crystal, symmetry, method, result
Al2GaIn3N6, No. 156, PET-OMAD-S (machine-learned potential), single-crystal elastic constant C44 57.75 GPa; ν_VRH 0.305; Vickers hardness HV from an empirical formula 10.57 GPa; vL (polycrystal) 6.533 km s⁻¹; vt (polycrystal) 3.462 km s⁻¹; θD from elastic constants 488.8 K
Ag2HgSe4Sn, No. 121, PET-MAD-S 1.6 (machine-learned potential), single-crystal elastic constant C44 15.77 GPa; largest normal-mode wavenumber at the simulation cell's Brillouin-zone center 214.9 1/cm; ν_VRH 0.399; vL (polycrystal) 3.107 km s⁻¹; vt (polycrystal) 1.276 km s⁻¹; θD from elastic constants 141.2 K
C2SSeTi4, No. 187, MACE-MPA-0 (machine-learned potential), single-crystal elastic constant C44 124.2 GPa; ν_VRH 0.205; vL (polycrystal) 8.011 km s⁻¹; vt (polycrystal) 4.878 km s⁻¹; θD from elastic constants 681.7 K
Cd2MgS2Se, No. 119, PET-OMAD-S (machine-learned potential), single-crystal elastic constant C44 23.13 GPa; ν_VRH 0.369; vL (polycrystal) 4.202 km s⁻¹; vt (polycrystal) 1.915 km s⁻¹; θD from elastic constants 219.7 K
BaSe2Te, No. 99, WC, single-crystal elastic constant C44 11.25 GPa; ν_VRH 0.284; vL (polycrystal) 3.516 km s⁻¹; vt (polycrystal) 1.931 km s⁻¹; θD from elastic constants 204.4 K
NiSc2Zn, No. 225, GGA-PBEsol, single-crystal elastic constant C44 47.32 GPa; isotropically averaged Drude plasma energy 4.408 eV; direction-averaged resistivity scaling figure of merit (ρ0λ) 11.59 10⁻¹⁶ Ω m²; ν_VRH 0.316; vL (polycrystal) 5.402 km s⁻¹; vt (polycrystal) 2.801 km s⁻¹
GaPTe2, No. 166, PET-OMat-S (machine-learned potential), single-crystal elastic constant C44 41.77 GPa; ν_VRH 0.306; vL (polycrystal) 3.945 km s⁻¹; vt (polycrystal) 2.084 km s⁻¹; θD from elastic constants 238.1 K
Cu2GeMnSe4, No. 121, PET-OMat-S (machine-learned potential), single-crystal elastic constant C44 30.03 GPa; ν_VRH 0.329; vL (polycrystal) 4.107 km s⁻¹; vt (polycrystal) 2.071 km s⁻¹; θD from elastic constants 243.8 K